Simulation summary

non-crystalline In–Ga–Zn oxide with [In]:[Ga]:[Zn] = 3:1:1, O atom (bonded to 1 Ga and 2 Zn; 2.97 Å from the defect) at an O vacancy (charge +2; the missing O was bonded to 2 In and 1 Zn; nearest metals In at 2.6 Å, In at 2.6 Å, Zn at 2.9 Å, Ga at 3.1 Å and In at 3.5 Å) by r²SCAN (remark: not checked against measurements; a learned potential made the glass; includes a lasting rearrangement of the glass; without the cell's charged background, about 0.2 eV higher per unit of positive charge; with the core hole its sign may differ) => initial-state O 1s core-level shift (CLS) from the mean O binding energy in the defect-free film 0.12 eV, initial-state O 1s core-level shift (CLS) from the same atom's binding energy in the pristine structure 0.23 eV
amorphous In-Ga-Zn oxide (In:Ga:Zn = 5:1:3), O atom (neighbours Zn at 1.92 Å (which has 5 O), Zn at 2.04 Å (4 O), In at 2.17 Å (5 O), In at 2.18 Å (6 O); 2.52 Å from the defect) at interstitial H (charge -1; as H on metal; nearest metals In at 1.9 Å, In at 2.1 Å, Ga at 2.2 Å, Zn at 3.0 Å and Zn at 3.1 Å) by r²SCAN (remark: not checked against measurements; a learned potential made the glass; usually not the lowest form at this charge; without the cell's charged background, about 0.2 eV higher per unit of positive charge; with the core hole its sign may differ) => initial-state O 1s core-level shift (CLS) from the mean O binding energy in the defect-free film -0.15 eV, initial-state O 1s core-level shift (CLS) from the same atom's binding energy in the pristine structure -0.54 eV
low-density amorphous structure of InGaZnO4 at 5.53 grams per cubic centimetre, O atom (bonded to 2 In, 1 Ga and 1 Zn; 3.58 Å from the defect) at an O vacancy holding two H (charge +2; as one H on metal and a hydroxyl; the missing O was bonded to 2 In and 2 Zn; nearest metals In at 1.9 Å, In at 2.1 Å, Zn at 2.4 Å, Zn at 3.1 Å and Ga at 3.6 Å) by r²SCAN (remark: not checked against measurements; a learned potential made the glass; without the cell's charged background, about 0.2 eV higher per unit of positive charge; with the core hole its sign may differ) => initial-state O 1s core-level shift (CLS) from the mean O binding energy in the defect-free film 0.89 eV, initial-state O 1s core-level shift (CLS) from the same atom's binding energy in the pristine structure 0.03 eV
non-crystalline In–Ga–Zn oxide with [In]:[Ga]:[Zn] = 1:2:1, O atom (bonded to 1 In, 1 Ga and 1 Zn; 2.65 Å from the defect) at interstitial H (charge -1; as H on metal; nearest metals Ga at 1.7 Å, In at 2.1 Å, In at 2.4 Å, Zn at 2.8 Å and In at 3.0 Å) by r²SCAN (remark: not checked against measurements; a learned potential made the glass; usually not the lowest form at this charge; includes a lasting rearrangement of the glass; without the cell's charged background, about 0.2 eV higher per unit of positive charge; with the core hole its sign may differ) => initial-state O 1s core-level shift (CLS) from the mean O binding energy in the defect-free film -0.19 eV, initial-state O 1s core-level shift (CLS) from the same atom's binding energy in the pristine structure -0.14 eV
non-crystalline In–Ga–Zn oxide with [In]:[Ga]:[Zn] = 2:3:1, O atom (bonded to 2 In, 1 Ga and 1 Zn; 3.63 Å from the defect) at interstitial H (charge -1; as a hydroxyl; nearest metals Ga at 2.5 Å, Ga at 2.6 Å, Ga at 2.6 Å, In at 2.9 Å and In at 2.9 Å) by r²SCAN (remark: not checked against measurements; a learned potential made the glass; it may ionize in a larger cell; metals trap two of the electrons, and in HSE06 such forms are almost never as stable as charge +1; without the cell's charged background, about 0.2 eV higher per unit of positive charge; with the core hole its sign may differ) => initial-state O 1s core-level shift (CLS) from the mean O binding energy in the defect-free film 0.07 eV, initial-state O 1s core-level shift (CLS) from the same atom's binding energy in the pristine structure -0.07 eV
amorphous Ga-Zn-O with Ga:Zn = 5:1, O atom (of a hydroxyl; neighbours Ga at 1.92 Å (which has 4 O), Ga at 2.17 Å (4 O); H at 0.974 Å; 0.97 Å from the defect) at interstitial H (charge -1; as a hydroxyl; nearest metals Ga at 2.3 Å, Zn at 2.4 Å, Ga at 2.5 Å, Ga at 2.6 Å and Ga at 2.7 Å) by r²SCAN (remark: not checked against measurements; a learned potential made the glass; metals trap two of the electrons, and in HSE06 such forms are almost never as stable as charge +1; includes a lasting rearrangement of the glass; without the cell's charged background, about 0.2 eV higher per unit of positive charge; with the core hole its sign may differ) => initial-state O 1s core-level shift (CLS) from the mean O binding energy in the defect-free film 1.16 eV, initial-state O 1s core-level shift (CLS) from the same atom's binding energy in the pristine structure 0.92 eV
amorphous In-Zn-O with In:Zn = 1:3, O atom (bonded to 4 Zn; 3.73 Å from the defect) at interstitial H (charge -1; as H on metal; nearest metals Zn at 1.7 Å, Zn at 1.7 Å, Zn at 2.5 Å, Zn at 2.7 Å and Zn at 2.8 Å) by r²SCAN (remark: not checked against measurements; a learned potential made the glass; usually not the lowest form at this charge; without the cell's charged background, about 0.2 eV higher per unit of positive charge; with the core hole its sign may differ) => initial-state O 1s core-level shift (CLS) from the mean O binding energy in the defect-free film 0.06 eV, initial-state O 1s core-level shift (CLS) from the same atom's binding energy in the pristine structure 0.05 eV
non-crystalline In–Ga–Zn oxide with [In]:[Ga]:[Zn] = 10:1:1, O atom (bonded to 4 In; to 3 In without the defect; 2.90 Å from the defect) at interstitial H (charge +1; as a hydroxyl; nearest metals In at 2.5 Å, In at 2.6 Å, In at 2.8 Å, In at 2.9 Å and In at 2.9 Å) by r²SCAN (remark: not checked against measurements; a learned potential made the glass; the structure isn't a minimum in HSE06; includes a lasting rearrangement of the glass; without the cell's charged background, about 0.2 eV higher per unit of positive charge; with the core hole its sign may differ) => initial-state O 1s core-level shift (CLS) from the mean O binding energy in the defect-free film 0.19 eV, initial-state O 1s core-level shift (CLS) from the same atom's binding energy in the pristine structure 0.27 eV
non-crystalline In–Ga–Zn oxide with [In]:[Ga]:[Zn] = 2:2:1, O atom (bonded to 3 In; 3.27 Å from the defect) at interstitial H (charge -1; as a hydroxyl; nearest metals Zn at 2.4 Å, In at 2.7 Å, In at 2.8 Å, Ga at 2.9 Å and In at 3.1 Å) by r²SCAN (remark: not checked against measurements; a learned potential made the glass; metals trap two of the electrons, and in HSE06 such forms are almost never as stable as charge +1; without the cell's charged background, about 0.2 eV higher per unit of positive charge; with the core hole its sign may differ) => initial-state O 1s core-level shift (CLS) from the mean O binding energy in the defect-free film -0.29 eV, initial-state O 1s core-level shift (CLS) from the same atom's binding energy in the pristine structure -0.18 eV
non-crystalline In–Ga–Zn oxide with [In]:[Ga]:[Zn] = 1:1:4, O atom (neighbours Ga at 1.85 Å (which has 4 O), Zn at 2.01 Å (4 O), Zn at 2.01 Å (5 O), Zn at 2.03 Å (4 O)), pristine, quenched model 4 by r²SCAN (remark: not checked against measurements; a learned potential made the glass) => initial-state O 1s core-level shift (CLS) from the mean O binding energy in the defect-free film 0.44 eV
non-crystalline In–Ga–Zn oxide with [In]:[Ga]:[Zn] = 2:1:1, O atom (of a hydroxyl; neighbours Ga at 1.87 Å (which has 4 O), Ga at 1.92 Å (5 O); H at 1.004 Å; 1.0 Å from the defect) at an O vacancy holding two H (charge +2; as one H on metal and a hydroxyl; the missing O was bonded to 2 Ga and 1 Zn; nearest metals Ga at 1.8 Å, Ga at 1.9 Å, Zn at 2.1 Å, Ga at 2.5 Å and Ga at 3.7 Å) by r²SCAN (remark: not checked against measurements; a learned potential made the glass; without the cell's charged background, about 0.2 eV higher per unit of positive charge; with the core hole its sign may differ) => initial-state O 1s core-level shift (CLS) from the mean O binding energy in the defect-free film 1.07 eV, initial-state O 1s core-level shift (CLS) from the same atom's binding energy in the pristine structure 0.63 eV
amorphous In-Ga-O with In:Ga = 1:5, O atom (neighbours Ga at 1.85 Å (which has 4 O), Ga at 1.86 Å (4 O), In at 2.16 Å (5 O)), pristine, quenched model 2 by r²SCAN (remark: not checked against measurements; a learned potential made the glass) => initial-state O 1s core-level shift (CLS) from the mean O binding energy in the defect-free film 0.08 eV
amorphous In-Ga-Zn oxide (In:Ga:Zn = 3:1:2), O atom (neighbours Zn at 2.07 Å (which has 4 O), In at 2.15 Å (5 O), In at 2.20 Å (5 O), In at 2.25 Å (5 O); 3.34 Å from the defect) at an O vacancy (charge +2; the missing O was bonded to 3 In and 1 Zn; nearest metals Zn at 1.9 Å, In at 1.9 Å, In at 2.6 Å, In at 2.9 Å and In at 3.0 Å) by r²SCAN (remark: not checked against measurements; a learned potential made the glass; without the cell's charged background, about 0.2 eV higher per unit of positive charge; with the core hole its sign may differ) => initial-state O 1s core-level shift (CLS) from the mean O binding energy in the defect-free film 0.79 eV, initial-state O 1s core-level shift (CLS) from the same atom's binding energy in the pristine structure 0.70 eV
amorphous In-Ga-O with In:Ga = 1:2, O atom (bonded to 3 In and 1 Ga; 3.63 Å from the defect) at interstitial H (charge +1; as a hydroxyl; nearest metals Ga at 2.4 Å, Ga at 2.5 Å, In at 2.6 Å, In at 2.9 Å and In at 3.1 Å) by r²SCAN (remark: not checked against measurements; a learned potential made the glass; without the cell's charged background, about 0.2 eV higher per unit of positive charge; with the core hole its sign may differ) => initial-state O 1s core-level shift (CLS) from the mean O binding energy in the defect-free film 0.34 eV, initial-state O 1s core-level shift (CLS) from the same atom's binding energy in the pristine structure 0.10 eV
amorphous In2O3, O atom (bonded to 4 In; 3.01 Å from the defect) at an O vacancy holding two H (charge +2; as one H on metal and a hydroxyl; the missing O was bonded to 4 In; nearest metals In at 2.0 Å, In at 2.1 Å, In at 2.7 Å, In at 2.8 Å and In at 3.8 Å) by r²SCAN (remark: not checked against measurements; a learned potential made the glass; without the cell's charged background, about 0.2 eV higher per unit of positive charge; with the core hole its sign may differ) => initial-state O 1s core-level shift (CLS) from the mean O binding energy in the defect-free film 0.22 eV, initial-state O 1s core-level shift (CLS) from the same atom's binding energy in the pristine structure 0.33 eV
non-crystalline In–Ga–Zn oxide with [In]:[Ga]:[Zn] = 2:1:3, O atom (bonded to 2 In and 2 Ga; 3.50 Å from the defect) at an O vacancy (charge 0; the missing O was bonded to 2 In, 1 Ga and 1 Zn; nearest metals In at 1.9 Å, In at 2.2 Å, Ga at 2.4 Å, Zn at 3.0 Å and Zn at 3.4 Å) by r²SCAN (remark: not checked against measurements; a learned potential made the glass; includes a lasting rearrangement of the glass; with the core hole its sign may differ) => initial-state O 1s core-level shift (CLS) from the mean O binding energy in the defect-free film -0.22 eV, initial-state O 1s core-level shift (CLS) from the same atom's binding energy in the pristine structure -0.01 eV
amorphous Ga2O3, O atom (bonded to 3 Ga; to 4 Ga without the defect; 2.02 Å from the defect) at an O vacancy (charge +2; the missing O was bonded to 3 Ga; nearest metals Ga at 2.2 Å, Ga at 2.3 Å, Ga at 2.7 Å, Ga at 3.3 Å and Ga at 3.8 Å) by r²SCAN (remark: not checked against measurements; a learned potential made the glass; without the cell's charged background, about 0.2 eV higher per unit of positive charge; with the core hole its sign may differ) => initial-state O 1s core-level shift (CLS) from the mean O binding energy in the defect-free film 0.63 eV, initial-state O 1s core-level shift (CLS) from the same atom's binding energy in the pristine structure 0.82 eV
non-crystalline In–Ga–Zn oxide with [In]:[Ga]:[Zn] = 1:3:2, O atom (bonded to 2 Ga and 1 Zn; 2.70 Å from the defect) at an O vacancy holding one H (charge -1; as H on metal; the missing O was bonded to 3 Ga; nearest metals Ga at 1.6 Å, Ga at 1.8 Å, Ga at 2.1 Å, Ga at 3.4 Å and Ga at 3.6 Å) by r²SCAN (remark: not checked against measurements; a learned potential made the glass; metals trap two of the electrons, and in HSE06 such forms are almost never as stable as charge +1; without the cell's charged background, about 0.2 eV higher per unit of positive charge; with the core hole its sign may differ) => initial-state O 1s core-level shift (CLS) from the mean O binding energy in the defect-free film -0.23 eV, initial-state O 1s core-level shift (CLS) from the same atom's binding energy in the pristine structure -0.08 eV
amorphous In-Zn-O with In:Zn = 1:1, O atom (bonded to 2 In and 2 Zn; 3.34 Å from the defect) at an O vacancy holding two H (charge +2; as one H on metal and a hydroxyl; the missing O was bonded to 3 In and 1 Zn; nearest metals Zn at 1.9 Å, In at 2.2 Å, In at 2.2 Å, In at 2.7 Å and Zn at 3.3 Å) by r²SCAN (remark: not checked against measurements; a learned potential made the glass; the structure isn't a minimum in HSE06; without the cell's charged background, about 0.2 eV higher per unit of positive charge; with the core hole its sign may differ) => initial-state O 1s core-level shift (CLS) from the mean O binding energy in the defect-free film -0.14 eV, initial-state O 1s core-level shift (CLS) from the same atom's binding energy in the pristine structure 0.06 eV
non-crystalline In–Ga–Zn oxide with [In]:[Ga]:[Zn] = 2:1:2, O atom (bonded to 3 In and 1 Zn; 2.92 Å from the defect) at an O vacancy holding one H (charge -1; as H on metal; the missing O was bonded to 2 Ga and 1 Zn; nearest metals Zn at 1.7 Å, Ga at 1.8 Å, Ga at 2.6 Å, Zn at 2.9 Å and In at 3.2 Å) by r²SCAN (remark: not checked against measurements; a learned potential made the glass; it may ionize in a larger cell; metals trap two of the electrons, and in HSE06 such forms are almost never as stable as charge +1; includes a lasting rearrangement of the glass; without the cell's charged background, about 0.2 eV higher per unit of positive charge; with the core hole its sign may differ) => initial-state O 1s core-level shift (CLS) from the mean O binding energy in the defect-free film 0.13 eV, initial-state O 1s core-level shift (CLS) from the same atom's binding energy in the pristine structure -0.02 eV
amorphous Ga-Zn oxide (Ga:Zn = 1:1), O atom (bonded to 2 Ga and 1 Zn; 2.65 Å from the defect) at an O vacancy (charge +2; the missing O was bonded to 1 Ga and 2 Zn; nearest metals Ga at 1.8 Å, Zn at 2.1 Å, Zn at 2.2 Å, Ga at 3.2 Å and Zn at 3.5 Å) by r²SCAN (remark: not checked against measurements; a learned potential made the glass; without the cell's charged background, about 0.2 eV higher per unit of positive charge; with the core hole its sign may differ) => initial-state O 1s core-level shift (CLS) from the mean O binding energy in the defect-free film -0.62 eV, initial-state O 1s core-level shift (CLS) from the same atom's binding energy in the pristine structure 0.12 eV
amorphous In-Ga-Zn oxide (In:Ga:Zn = 1:4:1), O atom (bonded to 1 In and 3 Ga; 2.82 Å from the defect) at an O vacancy holding two H (charge 0; as two H on metals; the missing O was bonded to 1 In and 2 Ga; nearest metals Ga at 2.1 Å, Ga at 2.4 Å, In at 2.5 Å, Ga at 2.9 Å and Ga at 3.3 Å) by r²SCAN (remark: not checked against measurements; a learned potential made the glass; with the core hole its sign may differ) => initial-state O 1s core-level shift (CLS) from the mean O binding energy in the defect-free film -0.01 eV, initial-state O 1s core-level shift (CLS) from the same atom's binding energy in the pristine structure -0.15 eV
amorphous Ga-Zn-O with Ga:Zn = 1:2, O atom (bonded to 1 Ga and 3 Zn; 2.98 Å from the defect) at an O vacancy holding one H (charge +1; as H on metal; the missing O was bonded to 2 Ga and 1 Zn; nearest metals Ga at 1.7 Å, Zn at 2.9 Å, Ga at 3.0 Å, Zn at 3.4 Å and Zn at 3.4 Å) by r²SCAN (remark: not checked against measurements; a learned potential made the glass; without the cell's charged background, about 0.2 eV higher per unit of positive charge; with the core hole its sign may differ) => initial-state O 1s core-level shift (CLS) from the mean O binding energy in the defect-free film 0.17 eV, initial-state O 1s core-level shift (CLS) from the same atom's binding energy in the pristine structure -0.16 eV
4H-SiC(0001) with an overlayer of Al2O3, model's only O atom bonded to two Al in the amorphous Al2O3 in a stack by PBEsol on HSE06 geometries (remark: atoms' shifts narrowly missed their lab check; one small model of the interface) => initial-state O 1s chemical shift referenced to the mean peak position inside the amorphous Al2O3 layer -0.90 eV